Simulation summary

When FeNi3Pd3Pt (space group P-4m2) is calculated with SevenNet-0 (machine-learned potential), the mean atomic volume is 13.4 Å³/atom.